r2SCAN gives a near-interface Ge vacancy in pseudomorphic Ge on Si(001) (0.7 Å into the Ge from interface 1, at a site bonded to 2 Ge + 2 Si) (remark: one site in one model; shallow levels aren't counted) a stable charge with the Fermi level at the VBM of Ge of -1 e and a stable charge with the Fermi level at the CBM of Ge of -2 e. HISS gives the Ge_2O≡Ge• dangling bond with added SH, near the HfO$_2$/Ge(001) interface (d = 0.3 Å into Ge, interface 2: lower Ge(001)/HfO$_2$) (remark: one site in one model; shallow levels aren't counted; a lower structure may be missing; the passivant also bonds to other atoms; a nearby site is lower; a lower state of another sort isn't counted) a stable charge with the Fermi level at the VBM of Ge of 2 e and a stable charge with the Fermi level at the CBM of Ge of 0.00 e. HSE06 gives a germanium monovacancy near the interface of Al$_2$O$_3$ with the (001) face of germanium (4-fold Ge-coordinated site in Ge, 7.6 Å away from interface 1, where the upper Ge(001) face meets Al$_2$O$_3$) (remark: one site in one model; shallow levels aren't counted; a nearby site is lower; a lower state of another sort isn't counted) a stable charge with the Fermi level at the VBM of Ge of -1 e and a stable charge with the Fermi level at the CBM of Ge of -3 e.